First-principles data

| compound | space group | system | method | result |
|---|---|---|---|---|
| Mg2CdZn2S5 | I-4m2 | As replacing S (As_{S}) (next to 2 Cd and 2 Mg), on 1 of 25 sublattice sites | HISS | calculated highest occupied to lowest unoccupied eigenvalue gap 1.728 eV; cell spin magnetic moment 1 μB; max. atomic spin moment ms 0.405 μB |
| HfZrGa2 | I41md | (110) surface, 8.1 Å film | TM | calculated bandgap energy 0.0 eV |
| Ag2SnTe3 | Cmc21 | (100) surface, 20.2 Å film | DFT-r2SCAN | E_surf 0.2 J m⁻² |
| Th2Al2C3 | Pnnm | Zr substituting for Th, 1 in 8 | DFT-PBEsol | ΔE_sub 0.4 eV |